Relaxed structures from a DFT study of these cases:
- an O vacancy with 2 N in place of 2 O beside it near the interface of amorphous SiO2 on amorphous InGaZnO4
- an O vacancy near the interface of amorphous SiO2 on amorphous InGaZnO4

They can include metastable forms and reference structures, such as a clean host or a free molecule. Learned potentials proposed many of the starting structures, and made any amorphous part.

A periodic cell (Ga20In20N2O147Si35Zn20, charge +1, net moment 1 μB), relaxed in r2SCAN:
244
Lattice="11 0 0 0 11 0 0 0 26.3236" pbc="T T T"
O 6.878 4.563 0
Si 9.325 10.11 0.092
O 4.738 10.314 0.093
O 7.632 9.994 0.185
O 9.772 0.583 0.42
O 6.717 1.916 0.406
O 1.575 7.501 0.526
Zn 8.838 2.172 0.595
O 4.639 3.784 0.573
Zn 0.478 5.817 0.55
Ga 6.278 0.179 0.726
O 2.164 2.533 0.732
O 2.081 10.438 0.834
In 5.418 5.824 0.932
O 9.58 6.056 1.003
O 6.679 7.482 1.148
O 10.027 9.079 1.164
In 8.669 7.606 1.906
Ga 0.94 8.783 1.88
Zn 3.015 3.913 1.975
O 9.058 3.292 2.149
In 1.911 1.05 2.203
O 1.091 4.785 2.176
O 6.061 10.831 2.498
O 4.309 5.458 2.685
Zn 4.633 9.429 2.698
Ga 10.702 3.675 2.826
O 2.736 8.506 2.832
O 10.976 7.557 3.099
O 5.995 2.899 3.161
O 0.737 10.288 3.18
O 0.458 2.077 3.305
O 3.521 10.988 3.343
Zn 7.862 2.578 3.444
O 3.141 2.586 3.466
O 8.175 8.598 3.661
Ga 5.568 4.569 3.785
Zn 3.684 7.043 3.753
Zn 7.451 10.355 3.822
O 7.02 5.699 3.906
Zn 0.832 5.978 3.854
In 5.048 1.262 4.028
Ga 2.273 9.879 4.148
O 8.568 0.918 4.193
O 5.144 8.285 4.282
O 10.376 4.617 4.452
In 10.654 0.669 4.626
In 9.972 8.258 4.802
Zn 6.858 7.484 4.857
O 2.417 6.2 4.952
Ga 2.547 2.251 5.192
O 6.236 10.951 5.278
O 1.723 0.607 5.448
O 4.778 4.623 5.449
In 8.418 5.008 5.357
O 7.324 3.219 5.544
O 2.63 9.086 5.719
O 10.226 10 5.807
O 4.234 1.904 5.941
O 8.603 7.017 5.858
Zn 5.085 9.41 5.971
O 0.208 7.121 6.132
Zn 10.884 3.76 6.241
In 7.966 1.273 6.294
O 10.175 1.944 6.264
O 1.868 3.621 6.29
Ga 3.166 5.02 6.277
Ga 1.936 7.583 6.509
Ga 5.668 3.55 6.722
O 6.217 8.038 6.974
O 9.487 4.832 7.258
In 2.037 10.565 7.305
O 3.152 6.479 7.424
O 6.18 1.882 7.537
Ga 9.978 6.708 7.494
O 4.243 10.196 7.571
Ga 4.553 1.016 7.705
O 6.571 4.946 7.683
Zn 9.944 9.977 7.718
O 7.947 10.709 7.813
O 4.036 3.989 7.903
Ga 7.466 8.872 8.047
Zn 5.336 6.607 8.076
O 1.592 8.691 8.169
O 2.792 1.348 8.338
Zn 10.498 1.807 8.262
O 8.61 2.264 8.345
O 9.207 8.236 8.268
O 0.316 0.058 8.53
Ga 2.469 3.156 8.532
Ga 7.976 4.029 8.572
O 0.33 6.244 8.792
O 0.638 3.351 8.898
Ga 7.093 1.239 9.174
In 2.215 7.091 9.402
O 4.359 7.599 9.51
O 5.165 0.689 9.624
Ga 10.724 4.788 9.707
O 8.872 5.05 9.845
O 6.852 8.972 9.785
In 4.81 9.596 9.761
O 6.78 3.11 9.856
Zn 5.074 4.018 9.884
Zn 0.933 9.835 10.081
O 3.297 3.214 10.302
O 6.026 5.722 10.594
O 7.751 0.554 10.763
O 3.03 5.783 10.784
O 2.946 10.228 10.791
In 3.327 1.248 10.893
O 1.384 8.208 11.119
In 8.387 9.572 11.133
O 10.369 10.506 11.107
Ga 7.792 5.854 11.169
O 9.681 2.662 11.341
Ga 4.59 6.641 11.304
Zn 2.107 4.234 11.545
O 0.264 5.077 11.469
O 8.754 7.386 11.594
Ga 10.683 1.2 11.67
In 7.629 2.426 11.738
O 1.341 1.971 11.862
O 4.793 8.37 12.076
O 5.577 2.477 12.243
In 0.25 7.062 12.381
O 7.747 4.539 12.537
Zn 9.886 4.169 12.596
In 2.799 9.006 12.732
O 3.501 1.199 13.032
O 4.5 5.689 13.118
O 7.602 9.428 13.142
O 10.349 8.871 13.376
O 5.666 10.959 13.448
Si 5.048 1.451 13.455
O 2.348 4.245 13.515
O 2.173 6.96 13.465
Zn 8.678 7.76 13.614
Ga 5.83 8.845 13.581
O 10.53 0.843 13.734
N 8.169 1.715 13.834
In 5.906 4.172 13.753
O 10.01 6.168 13.78
O 1.536 10.25 13.801
In 1.895 2.183 13.922
Si 3.061 5.671 13.956
Si 10.982 10.151 14.123
Zn 7.43 0.025 14.235
N 10.18 3.615 14.463
O 6.944 7.392 14.47
O 4.209 8.954 14.586
Si 9.644 2.06 14.658
O 5.295 2.382 14.728
Si 9.981 5.198 15.106
O 6.144 5.067 15.524
O 3.341 5.685 15.55
O 10.357 10.076 15.634
Si 7.097 6.309 15.723
O 8.626 5.733 15.83
O 1.948 1.853 15.874
O 0.209 5.513 16.09
Si 4.151 9.572 16.102
O 9.727 1.536 16.187
O 5.436 10.566 16.199
O 2.806 10.387 16.443
O 7.882 10.765 16.422
Si 9.5 10.995 16.654
Si 2.435 0.87 17.041
O 4.324 3.665 16.993
Si 3.59 5.088 17.042
O 6.747 7.123 17.081
O 4.411 8.433 17.197
Si 6.49 0.153 17.262
O 6.281 1.742 17.421
Si 0.606 5.431 17.64
O 2.131 4.91 17.743
O 3.741 1.344 17.891
Si 4.896 2.479 17.901
Si 5.389 7.367 17.924
O 4.496 6.03 18.006
O 1.244 0.758 18.127
O 0.502 6.935 18.247
O 9.873 10.709 18.178
O 10.591 4.469 18.461
O 6.477 10.441 18.7
Si 10.924 0.639 19.026
O 10.109 2.014 19.242
O 5.243 3.039 19.383
O 5.882 7.967 19.357
O 2.55 8.013 19.553
Si 10.354 3.52 19.749
Si 1.083 7.333 19.691
Si 5.889 9.512 19.894
O 4.335 9.839 20.225
O 0.29 0.001 20.446
O 0.119 8.387 20.449
O 3.115 4.08 20.48
O 1.222 5.998 20.579
O 0.667 3.462 20.68
Si 4.687 3.823 20.667
O 9.115 4.044 20.672
Si 3.309 8.733 20.797
O 5.346 5.295 20.866
Si 1.733 4.572 21.117
Si 0.605 9.68 21.31
O 6.697 9.771 21.256
O 4.037 7.574 21.676
O 2.181 9.509 21.657
O 4.943 2.955 22.006
Si 5.029 6.354 22.05
Si 8.815 3.946 22.261
O 6.461 6.961 22.443
O 7.524 3.025 22.528
O 1.869 4.725 22.714
O 10.839 9.784 22.706
O 8.893 8.034 22.838
Si 6.754 10.36 22.784
O 6.072 0.82 22.901
Si 6.095 2.421 23
O 10.15 3.413 23
O 8.538 5.405 22.967
O 8.342 10.602 23.065
Si 7.855 6.867 23.212
O 4.36 5.521 23.298
Si 9.436 9.468 23.398
Si 2.91 5.053 23.892
O 6.102 9.361 23.852
O 5.761 2.902 24.517
Si 10.562 3.445 24.571
O 2.384 6.346 24.735
O 0.727 2.357 24.832
O 2.966 3.691 24.784
O 7.598 6.906 24.826
O 9.689 9.437 24.986
O 2.975 0.923 25.148
O 2.834 9.096 25.087
O 10.901 4.938 25.163
O 9.125 3.185 25.322
Si 2.237 2.376 25.436
In 6.22 8.452 25.643
In 8.714 5.274 25.661
Si 2.773 7.582 25.712
Si 3.143 10.479 25.917
Si 5.939 3.232 26.09
O 4.33 7.298 26.186

A periodic cell (Ga20In20N2O147Si35Zn20, charge +1, net moment 1 μB), relaxed in r2SCAN:
244
Lattice="11 0 0 0 11 0 0 0 26.3236" pbc="T T T"
Si 9.323 10.089 0.1
O 4.725 10.285 0.137
O 7.629 9.973 0.188
O 9.766 0.561 0.435
O 6.716 1.894 0.386
O 1.575 7.472 0.52
Zn 8.829 2.151 0.614
O 4.641 3.759 0.568
Zn 0.474 5.793 0.57
Ga 6.282 0.163 0.729
O 2.167 2.507 0.741
O 2.056 10.412 0.822
In 5.429 5.8 0.926
O 9.573 6.025 1.014
O 6.682 7.462 1.165
O 10.027 9.054 1.165
In 8.674 7.585 1.919
Ga 0.946 8.766 1.871
Zn 3.023 3.894 1.974
In 1.897 1.022 2.203
O 9.068 3.238 2.187
O 1.094 4.755 2.19
O 6.079 10.833 2.503
O 4.326 5.433 2.678
Zn 4.638 9.424 2.659
Ga 10.713 3.643 2.849
O 2.737 8.49 2.814
O 10.987 7.524 3.085
O 6.032 2.881 3.17
O 0.749 10.278 3.171
O 3.519 10.977 3.312
O 0.488 2.061 3.356
Zn 7.887 2.522 3.498
O 3.167 2.586 3.474
Zn 3.703 7.032 3.722
O 8.202 8.595 3.679
Ga 5.591 4.554 3.775
O 7.045 5.685 3.903
Zn 0.837 5.952 3.872
Zn 7.428 10.332 3.859
In 5.04 1.256 4.008
Ga 2.285 9.858 4.136
O 5.163 8.272 4.226
O 8.595 0.86 4.259
O 10.388 4.579 4.477
In 10.684 0.639 4.669
Zn 6.864 7.471 4.849
In 10.003 8.224 4.799
O 2.45 6.18 4.929
Ga 2.564 2.261 5.193
O 6.184 10.945 5.275
O 4.809 4.624 5.442
In 8.432 5 5.358
O 1.777 0.609 5.453
O 7.348 3.197 5.568
O 2.711 9.062 5.692
O 10.549 9.895 5.808
O 4.263 1.94 5.946
O 8.624 7.011 5.864
Zn 5.04 9.389 5.933
O 0.244 7.025 6.097
In 7.975 1.262 6.349
O 10.188 1.901 6.325
O 1.891 3.62 6.325
Zn 10.889 3.716 6.27
Ga 3.198 5.026 6.263
Ga 1.958 7.569 6.479
Ga 5.686 3.544 6.716
O 6.21 8.014 6.91
O 9.486 4.803 7.262
In 2.027 10.536 7.292
O 3.206 6.487 7.404
Ga 10.034 6.663 7.495
O 6.187 1.872 7.574
O 4.244 10.204 7.566
O 8.12 10.566 7.589
Ga 4.543 1.021 7.665
O 6.582 4.945 7.677
Zn 10.021 9.89 7.67
O 4.057 3.998 7.906
Ga 7.519 8.824 7.934
Zn 5.305 6.633 8.039
O 1.577 8.643 8.095
O 2.786 1.361 8.326
Zn 10.46 1.757 8.337
O 9.245 8.163 8.283
O 8.569 2.253 8.414
O 0.329 0.024 8.542
Ga 2.452 3.18 8.485
Ga 7.999 4.059 8.562
O 0.395 6.184 8.77
O 0.625 3.317 8.914
Ga 6.96 1.41 9.31
In 2.23 7.119 9.405
O 4.369 7.634 9.502
O 5.133 0.725 9.632
Ga 10.755 4.773 9.731
O 6.884 9.046 9.663
In 4.829 9.619 9.711
Zn 5.024 4.148 9.844
O 8.905 5.051 9.849
O 6.75 3.221 9.918
Zn 0.9 9.864 10.1
O 3.271 3.239 10.283
O 6.049 5.813 10.586
O 2.885 10.206 10.625
In 3.215 1.234 10.736
O 7.711 0.629 10.813
O 3.096 5.802 10.766
In 8.432 9.605 10.981
Ga 7.82 5.909 11.143
O 1.367 8.23 11.104
O 10.375 10.586 11.139
Ga 4.618 6.718 11.328
O 9.789 2.704 11.396
O 0.306 5.129 11.479
O 8.801 7.436 11.544
Zn 2.139 4.273 11.556
Ga 10.761 1.233 11.841
In 7.735 2.558 11.777
O 1.431 1.997 12.006
O 4.808 8.484 12.066
O 5.668 2.464 12.323
In 0.283 7.117 12.424
O 7.79 4.631 12.527
Zn 9.973 4.238 12.623
In 2.814 9.155 12.694
O 3.609 0.796 12.771
O 7.607 9.494 12.966
O 4.525 5.719 13.114
Si 4.993 1.387 13.382
O 10.345 8.876 13.434
O 2.323 4.325 13.522
O 2.211 7.033 13.454
Zn 8.653 7.837 13.538
Ga 5.837 8.988 13.604
O 5.807 0.043 13.713
Zn 7.696 0.234 13.658
In 5.894 4.11 13.743
O 10.374 0.813 13.783
O 9.994 6.171 13.766
O 1.487 10.309 13.785
Si 3.083 5.734 13.947
N 7.97 2.067 13.982
In 2.353 2.207 13.967
Si 10.951 10.18 14.18
O 6.92 7.51 14.423
O 4.521 2.453 14.513
N 10.012 3.648 14.518
O 4.178 9.052 14.563
Si 9.483 2.043 14.726
Si 9.875 5.289 15.134
O 6.168 5.093 15.44
O 3.348 5.732 15.548
Si 7.021 6.408 15.664
O 10.361 10.076 15.697
O 1.806 1.854 15.849
O 8.573 5.908 15.849
O 0.142 5.453 16.094
Si 4.075 9.596 16.111
O 9.671 1.52 16.239
O 5.386 10.508 16.315
O 2.741 10.442 16.424
O 7.877 10.71 16.555
Si 9.47 10.969 16.718
Si 2.37 0.921 17.029
O 4.363 3.708 16.954
Si 3.57 5.098 17.029
O 6.592 7.193 17.005
O 4.211 8.393 17.162
Si 6.479 0.152 17.285
O 6.239 1.755 17.329
Si 0.583 5.383 17.645
O 2.104 4.85 17.694
O 3.689 1.409 17.847
Si 4.883 2.496 17.864
Si 5.262 7.409 17.898
O 4.433 6.034 18.036
O 1.223 0.833 18.158
O 0.505 6.892 18.239
O 9.905 10.68 18.229
O 10.574 4.428 18.475
O 6.408 10.563 18.787
Si 10.923 0.636 19.067
O 10.069 1.986 19.313
O 5.805 8.035 19.299
O 5.237 3.034 19.353
O 2.536 7.993 19.57
Si 1.069 7.311 19.689
Si 10.341 3.497 19.781
Si 5.831 9.555 19.91
O 4.278 9.85 20.28
O 0.098 8.369 20.434
O 3.117 4.08 20.469
O 0.341 10.986 20.469
Si 4.689 3.807 20.648
O 1.204 5.975 20.579
O 0.671 3.439 20.689
O 9.117 4.055 20.703
Si 3.287 8.701 20.827
O 5.358 5.274 20.86
Si 1.734 4.555 21.116
Si 0.591 9.646 21.32
O 6.652 9.729 21.28
O 4.04 7.538 21.677
O 2.149 9.429 21.712
O 4.948 2.929 21.979
Si 5.033 6.321 22.052
Si 8.812 3.922 22.289
O 7.524 2.991 22.533
O 6.461 6.931 22.453
O 1.873 4.704 22.713
O 10.803 9.767 22.7
Si 6.719 10.329 22.8
O 6.048 0.796 22.908
O 8.885 8.002 22.852
Si 6.086 2.397 22.991
O 10.15 3.384 23.018
O 8.528 5.37 23.02
O 8.307 10.566 23.083
Si 7.846 6.84 23.234
O 4.366 5.481 23.296
Si 9.412 9.443 23.406
Si 2.915 5.024 23.892
O 6.062 9.342 23.875
O 5.747 2.89 24.503
Si 10.566 3.415 24.589
O 2.395 6.32 24.731
O 0.73 2.324 24.844
O 2.964 3.662 24.785
O 7.589 6.893 24.846
O 9.684 9.419 24.991
O 2.844 9.069 25.09
O 2.986 0.898 25.157
O 10.91 4.909 25.178
O 9.13 3.16 25.342
Si 2.241 2.348 25.444
In 8.719 5.253 25.661
Si 2.776 7.554 25.712
In 6.216 8.431 25.66
Si 3.138 10.451 25.925
Si 5.936 3.211 26.077
O 4.332 7.272 26.193
O 6.879 4.539 26.312

A periodic cell (Ga20In20N2O147Si35Zn20, charge +1, net moment 1 μB), relaxed in r2SCAN:
244
Lattice="11 0 0 0 11 0 0 0 26.3236" pbc="T T T"
Si 9.316 10.084 0.133
O 4.756 10.284 0.06
O 7.625 9.97 0.213
O 6.722 1.888 0.39
O 9.773 0.554 0.461
O 1.56 7.47 0.514
Zn 8.84 2.151 0.598
O 4.649 3.749 0.557
Zn 0.455 5.782 0.593
Ga 6.275 0.159 0.736
O 2.168 2.5 0.732
O 2.104 10.417 0.812
In 5.411 5.793 0.918
O 9.548 6.023 0.997
O 6.64 7.47 1.154
O 10.009 9.041 1.195
In 8.628 7.573 1.89
Ga 0.931 8.722 1.894
Zn 3.008 3.88 1.968
In 1.897 0.997 2.193
O 9.069 3.217 2.189
O 1.07 4.727 2.2
O 6.043 10.789 2.502
O 4.311 5.404 2.673
Zn 4.613 9.377 2.704
O 2.727 8.457 2.832
Ga 10.706 3.606 2.875
O 10.983 7.475 3.083
O 0.741 10.251 3.143
O 6.012 2.843 3.164
O 3.502 10.934 3.342
O 0.495 2.03 3.381
O 3.157 2.547 3.442
Zn 7.867 2.489 3.47
Zn 3.673 6.988 3.741
O 8.164 8.552 3.667
Ga 5.558 4.51 3.781
O 7.017 5.629 3.907
Zn 0.81 5.904 3.901
Zn 7.405 10.292 3.86
In 5.033 1.211 4
O 8.561 0.827 4.23
Ga 2.246 9.832 4.16
O 5.146 8.218 4.269
O 10.374 4.517 4.516
In 10.642 0.603 4.663
In 9.963 8.168 4.773
O 2.43 6.122 4.93
Zn 6.847 7.41 4.859
Ga 2.526 2.204 5.145
O 6.174 10.902 5.295
O 1.741 0.554 5.436
In 8.41 4.945 5.363
O 4.769 4.57 5.451
O 7.302 3.158 5.578
O 2.656 8.998 5.709
O 8.589 6.963 5.847
O 10.558 9.832 5.756
O 4.227 1.876 5.9
Zn 5.048 9.303 5.968
O 0.193 6.983 6.085
In 7.921 1.228 6.344
O 10.101 1.841 6.332
O 1.869 3.538 6.316
Zn 10.848 3.64 6.346
Ga 3.162 4.979 6.279
Ga 1.892 7.514 6.505
Ga 5.665 3.531 6.735
O 6.233 7.973 6.984
O 9.434 4.776 7.289
In 2.007 10.471 7.276
O 3.006 6.372 7.449
Ga 10.009 6.62 7.495
O 8.182 10.536 7.536
Ga 4.529 0.961 7.572
O 6.14 1.849 7.593
Zn 10.054 9.814 7.62
O 4.248 10.144 7.561
O 6.596 4.932 7.654
O 4.009 3.885 7.914
Ga 7.545 8.844 7.928
O 1.544 8.604 8.151
O 2.789 1.263 8.274
O 9.239 8.12 8.285
Zn 10.337 1.639 8.366
Ga 2.35 3.056 8.384
Zn 5.678 6.613 8.354
O 8.486 2.246 8.476
O 0.314 10.981 8.495
Ga 7.968 4.06 8.596
O 0.519 3.237 8.753
O 0.362 6.137 8.766
Ga 6.865 1.51 9.386
In 2.256 6.978 9.396
O 4.332 7.623 9.463
O 5.112 0.673 9.645
Ga 10.771 4.678 9.68
O 6.897 9.107 9.655
In 4.803 9.575 9.708
Zn 4.805 4.131 9.807
O 6.595 3.327 9.917
O 8.938 4.912 9.938
Zn 0.866 9.687 10.005
O 2.98 3.067 10.255
O 6.284 6.163 10.388
In 3.283 1.12 10.65
O 3.487 5.56 10.577
O 2.798 10.148 10.646
O 7.635 0.764 10.892
In 8.386 9.768 10.944
O 10.367 10.479 11.017
O 1.333 8.03 11.072
Ga 7.915 5.881 11.199
O 0.535 5.006 11.334
Ga 4.773 6.752 11.288
O 9.737 2.542 11.506
Zn 2.362 4.328 11.58
O 8.985 7.297 11.687
In 7.707 2.725 11.842
O 4.705 8.534 11.981
Ga 10.542 0.979 12.122
O 5.588 2.571 12.283
In 0.107 6.907 12.362
O 7.516 4.711 12.56
O 3.453 1.047 12.746
Zn 10.723 3.753 12.683
In 2.642 9.021 12.661
O 7.526 9.512 12.847
O 0.833 2.127 12.854
O 4.567 5.794 13.074
Si 4.933 1.48 13.311
O 2.174 6.981 13.399
O 5.76 0.117 13.517
O 2.44 4.333 13.525
Zn 8.461 7.922 13.521
Ga 5.693 9.169 13.476
O 9.787 0.055 13.574
Zn 7.755 0.273 13.705
O 10.3 5.361 13.685
O 10.362 8.373 13.74
O 1.269 10.188 13.671
In 5.87 4.159 13.825
Si 3.134 5.781 13.918
N 7.811 2.182 14.073
In 2.373 2.279 14.224
Si 10.783 9.875 14.188
O 6.553 7.689 14.309
O 4.035 9.219 14.484
O 4.573 2.459 14.57
Si 9.753 5.487 15.205
Si 8.797 2.506 15.318
O 8.617 6.671 15.292
O 6.386 5.203 15.46
O 3.46 5.778 15.505
Si 6.951 6.681 15.528
N 9.021 4.069 15.79
O 10.417 9.994 15.785
Si 4.043 9.713 16.044
O 1.855 2.067 16.132
O 9.663 1.514 16.218
O 0.017 5.739 16.157
O 5.399 10.585 16.221
O 2.757 10.601 16.433
O 7.893 10.728 16.523
Si 9.5 10.944 16.701
O 6.605 7.364 16.947
O 4.388 3.776 16.981
Si 3.597 5.175 17.012
O 4.198 8.495 17.087
Si 6.485 0.194 17.228
Si 2.422 1.014 17.196
O 6.296 1.817 17.275
O 2.096 4.981 17.602
Si 0.579 5.54 17.654
Si 5.258 7.53 17.841
Si 4.96 2.571 17.883
O 3.789 1.461 17.968
O 4.458 6.138 17.989
O 9.919 10.749 18.232
O 1.315 0.804 18.348
O 0.559 7.02 18.308
O 10.611 4.546 18.491
O 6.398 10.631 18.737
Si 10.916 0.68 19.119
O 10.101 2.071 19.267
O 5.379 3.139 19.344
O 5.785 8.128 19.258
O 2.602 8.107 19.621
Si 10.367 3.576 19.765
Si 1.157 7.385 19.751
Si 5.864 9.634 19.892
O 4.339 9.961 20.333
O 3.148 4.006 20.398
O 0.173 8.394 20.542
O 0.199 0.03 20.558
Si 4.732 3.858 20.631
O 1.352 6.012 20.568
O 0.688 3.494 20.677
O 9.143 4.116 20.7
O 5.28 5.37 20.851
Si 3.335 8.827 20.882
Si 1.806 4.559 21.084
O 6.738 9.78 21.234
Si 0.609 9.715 21.39
O 4.066 7.658 21.75
O 2.191 9.595 21.726
O 5.004 2.992 21.967
Si 5.031 6.399 22.074
Si 8.846 3.961 22.286
O 6.495 6.953 22.422
O 7.566 3.02 22.527
O 1.96 4.689 22.677
O 10.867 9.772 22.8
Si 6.776 10.359 22.77
O 6.093 0.824 22.864
O 8.911 8.026 22.861
Si 6.128 2.423 22.977
O 10.184 3.419 23.008
O 8.55 5.398 23.038
O 8.36 10.596 23.078
Si 7.861 6.872 23.237
O 4.397 5.545 23.328
Si 9.441 9.458 23.439
O 6.118 9.359 23.834
Si 2.944 5.043 23.894
O 5.778 2.89 24.495
Si 10.583 3.424 24.585
O 2.375 6.332 24.711
O 0.748 2.334 24.829
O 2.981 3.681 24.789
O 7.576 6.913 24.843
O 9.666 9.409 25.027
O 3.001 0.91 25.133
O 2.837 9.072 25.072
O 10.917 4.914 25.184
O 9.142 3.155 25.323
Si 2.257 2.357 25.434
In 8.715 5.255 25.633
In 6.189 8.454 25.642
Si 2.758 7.559 25.701
Si 3.155 10.459 25.896
Si 5.95 3.207 26.073
O 4.313 7.27 26.179
O 6.887 4.539 26.311

A periodic cell (Ga20In20N2O147Si35Zn20, charge +1, net moment 1 μB), relaxed in r2SCAN:
244
Lattice="11 0 0 0 11 0 0 0 26.3236" pbc="T T T"
Si 9.316 10.086 0.123
O 4.748 10.279 0.082
O 7.624 9.969 0.201
O 6.721 1.888 0.388
O 9.766 0.555 0.464
O 1.565 7.466 0.511
Zn 8.835 2.152 0.607
O 4.651 3.745 0.565
Zn 0.46 5.783 0.587
Ga 6.276 0.158 0.736
O 2.169 2.499 0.739
O 2.088 10.412 0.815
In 5.417 5.788 0.918
O 9.554 6.018 0.999
O 6.653 7.46 1.155
O 10.011 9.04 1.181
In 8.64 7.572 1.897
Ga 0.936 8.735 1.881
Zn 3.009 3.882 1.976
In 1.888 1.003 2.199
O 9.052 3.237 2.186
O 1.071 4.735 2.199
O 6.05 10.801 2.504
O 4.314 5.412 2.674
Zn 4.617 9.392 2.698
O 2.724 8.466 2.828
Ga 10.694 3.622 2.866
O 10.978 7.485 3.073
O 0.736 10.256 3.143
O 6.009 2.853 3.172
O 3.502 10.946 3.333
O 0.468 2.036 3.353
Zn 7.863 2.491 3.469
O 3.149 2.557 3.454
Zn 3.68 7 3.736
O 8.165 8.556 3.671
Ga 5.562 4.523 3.785
O 7.021 5.645 3.921
Zn 0.814 5.919 3.891
Zn 7.404 10.298 3.864
In 5.028 1.222 4.011
O 8.557 0.836 4.235
Ga 2.247 9.842 4.15
O 5.144 8.236 4.264
O 10.366 4.539 4.508
In 10.639 0.621 4.658
In 9.971 8.189 4.765
O 2.43 6.142 4.928
Zn 6.842 7.424 4.87
Ga 2.542 2.223 5.167
O 6.17 10.912 5.29
O 1.739 0.578 5.419
In 8.404 4.954 5.378
O 4.773 4.591 5.451
O 7.293 3.168 5.589
O 2.662 9.023 5.707
O 10.571 9.848 5.756
O 4.238 1.895 5.925
O 8.607 6.974 5.859
Zn 5.034 9.329 5.97
O 0.201 7.011 6.078
In 7.907 1.241 6.349
O 10.098 1.871 6.318
O 1.867 3.567 6.313
Zn 10.855 3.665 6.319
Ga 3.167 5 6.278
Ga 1.901 7.536 6.498
Ga 5.651 3.532 6.734
O 6.225 7.971 6.957
O 9.447 4.79 7.303
In 1.995 10.498 7.26
O 3.03 6.407 7.438
Ga 9.996 6.652 7.471
O 8.175 10.531 7.5
Ga 4.502 0.988 7.647
O 6.132 1.855 7.612
Zn 10.038 9.829 7.613
O 4.244 10.166 7.57
O 6.596 4.934 7.665
O 4.009 3.915 7.901
Ga 7.523 8.854 7.908
O 1.557 8.628 8.152
O 2.74 1.277 8.255
Zn 10.346 1.663 8.332
Zn 5.668 6.622 8.348
O 9.22 8.137 8.296
Ga 2.368 3.069 8.395
O 8.486 2.242 8.482
O 0.298 10.995 8.482
Ga 7.964 4.049 8.602
O 0.367 6.185 8.744
O 0.538 3.249 8.776
Ga 6.813 1.513 9.406
In 2.286 6.994 9.383
O 4.357 7.65 9.475
Ga 10.778 4.72 9.624
O 6.866 9.135 9.628
O 5.039 0.731 9.682
In 4.767 9.631 9.72
Zn 4.816 4.122 9.813
O 6.607 3.332 9.944
O 8.951 4.854 9.966
Zn 0.883 9.653 9.958
O 3.073 3.081 10.233
O 6.292 6.149 10.409
O 3.473 5.583 10.574
O 2.784 10.139 10.649
In 3.082 1.143 10.815
O 7.673 0.764 10.861
In 8.387 9.745 10.889
O 10.369 10.401 10.983
O 1.371 8.028 11.067
Ga 7.922 5.852 11.206
O 0.506 5.018 11.312
Ga 4.777 6.756 11.287
Zn 2.324 4.311 11.519
O 9.795 2.481 11.726
O 9.01 7.257 11.683
In 7.727 2.676 11.854
Ga 10.701 0.894 12.03
O 4.747 8.533 12
O 1.31 1.797 12.216
O 5.653 2.491 12.32
In 0.142 6.946 12.348
Zn 10.53 3.913 12.617
O 7.579 4.665 12.574
In 2.697 9.012 12.671
O 3.658 0.789 12.819
O 7.602 9.508 12.814
O 4.556 5.713 13.061
Si 5.062 1.401 13.386
O 2.189 6.931 13.371
O 2.389 4.253 13.474
Zn 8.497 7.905 13.506
Ga 5.749 9.171 13.494
O 9.942 0.123 13.578
O 5.935 0.084 13.7
Zn 7.912 0.245 13.695
O 10.342 5.433 13.709
O 10.384 8.399 13.728
O 1.345 10.147 13.749
In 5.89 4.126 13.832
Si 3.111 5.699 13.887
In 2.411 2.135 14.025
N 7.827 2.159 14.113
Si 10.838 9.876 14.22
O 6.602 7.678 14.282
O 4.076 9.186 14.49
O 4.583 2.435 14.558
Si 9.777 5.502 15.23
O 8.632 6.673 15.325
Si 8.814 2.482 15.358
O 6.389 5.207 15.448
O 3.418 5.713 15.478
Si 6.964 6.678 15.523
N 9.097 4.045 15.735
O 10.39 9.976 15.797
O 1.824 1.976 15.921
Si 4.022 9.667 16.051
O 0.034 5.757 16.183
O 9.639 1.481 16.281
O 5.361 10.539 16.291
O 2.718 10.542 16.41
O 7.872 10.684 16.555
Si 9.475 10.905 16.739
O 4.396 3.758 16.948
O 6.58 7.376 16.926
Si 3.587 5.143 16.991
Si 2.373 0.997 17.073
O 4.142 8.441 17.087
Si 6.467 0.162 17.257
O 6.267 1.783 17.283
O 2.097 4.947 17.615
Si 0.584 5.516 17.675
Si 5.235 7.506 17.83
O 3.716 1.465 17.875
Si 4.92 2.541 17.855
O 4.46 6.099 17.967
O 1.233 0.874 18.204
O 0.554 6.991 18.337
O 9.9 10.707 18.269
O 10.608 4.512 18.493
O 6.394 10.625 18.776
Si 10.916 0.678 19.093
O 5.764 8.109 19.245
O 10.073 2.046 19.297
O 5.309 3.091 19.331
O 2.592 8.067 19.649
Si 10.357 3.554 19.778
Si 1.137 7.368 19.782
Si 5.848 9.606 19.904
O 4.322 9.931 20.346
O 3.131 4.036 20.415
O 0.321 0.035 20.505
O 0.158 8.402 20.544
Si 4.712 3.839 20.626
O 1.297 6.004 20.62
O 0.681 3.473 20.686
O 9.135 4.107 20.707
O 5.304 5.336 20.847
Si 3.332 8.789 20.904
Si 1.781 4.551 21.11
O 6.717 9.738 21.25
Si 0.624 9.72 21.382
O 4.078 7.621 21.755
O 2.191 9.542 21.765
O 4.984 2.97 21.96
Si 5.046 6.364 22.073
Si 8.837 3.951 22.294
O 6.504 6.93 22.427
O 7.547 3.021 22.532
O 1.943 4.662 22.703
O 10.836 9.829 22.762
Si 6.75 10.343 22.776
O 6.073 0.811 22.853
O 8.918 8.028 22.858
Si 6.11 2.41 22.973
O 10.173 3.399 23.013
O 8.563 5.393 23.045
O 8.331 10.591 23.085
Si 7.874 6.869 23.238
O 4.4 5.51 23.32
Si 9.433 9.47 23.428
O 6.09 9.35 23.844
Si 2.946 5.027 23.9
O 5.759 2.87 24.493
Si 10.583 3.418 24.588
O 2.389 6.326 24.709
O 0.749 2.329 24.833
O 2.986 3.673 24.803
O 7.593 6.919 24.845
O 9.68 9.426 25.013
O 2.999 0.902 25.143
O 2.841 9.068 25.076
O 10.92 4.91 25.181
O 9.144 3.153 25.331
Si 2.257 2.35 25.443
In 8.718 5.252 25.636
In 6.194 8.446 25.648
Si 2.766 7.553 25.701
Si 3.151 10.452 25.906
Si 5.944 3.202 26.068
O 4.321 7.265 26.181
O 6.879 4.538 26.286
